At the HISS level, RuCoCuAl [F-43m] shows a density of states within about 0.2 eV of the Fermi level of 0.286 states/eV per atom, a spin polarisation near the Fermi level of -3.15 % and a largest spin moment on one atom of 1.796 μB.